r2SCAN gives a Si monovacancy near the interface between Si3N4 and Si(001) (distance from interface 1 into the Si: 1.2 Å) (remark: one site in one model; includes a wider rearrangement of the stack; the carrier is trapped on other atoms nearby; its rebonding leaves an atom further out short of a bond; the same calculation in HSE06 missed its lab check) a 0/-1 CTL with respect to the VBM of Si of 0.32 eV.

HISS predicts that Au on Si's site with added H near the interface of Si4O5N2 on Si(001) (3.4 Å into the Si from interface 1) (remark: one site in one model; not checked against measurements) has a +1/0 CTL with respect to the VBM of Si of 0.13 eV and a 0/-1 CTL with respect to the VBM of Si of 0.89 eV.

HISS predicts that interstitial titanium near the Si(001)/SiO2 interface (model 2) (1.0 Å into the Si from interface 1, bonded to 3 O + 1 Si at charge +2, bonded to 3 O + 1 Si at charge -1) (remark: one site in one model; one charge is only metastable; not converged with the cell's size) has a +2/+1 CTL with respect to the VBM of Si of -1.10 eV.

HISS gives V_O near the interfaces of a HfO2/SiO2 bilayer on Si(001) (0.9 Å inside the amorphous HfO2 layer from interface 3 (second SiO2/HfO2 boundary), 2 Hf and 1 Si neighbours bonded) (remark: one site in one model; one charge is only metastable; includes a wider rearrangement of the stack; its rebonding leaves an atom further out short of a bond; not converged with the cell's size; a lower structure may be missing; the same calculation in HSE06 missed its lab check) a +2/+1 CTL with respect to the VBM of Si of 1.97 eV.

HISS gives a near-interface B–H complex (B on the Si site) in HfO2/Si(001) (0.0 Å deep in a-HfO2 from interface 1 (top (001) surface of Si)) (remark: one site in one model; the passivant doesn't stay bonded at the defect; includes a wider rearrangement of the stack; the same calculation in HSE06 missed its lab check) a +2/0 CTL with respect to the VBM of Si of 0.82 eV.

HSE06 gives the nitrogen vacancy with added fluorine near the interface between Si2N2O and (001) silicon (distance from interface 1 into the Si: 0.2 Å) (remark: one site in one model; this method missed its lab check) a +2/0 CTL with respect to the VBM of Si of 0.05 eV.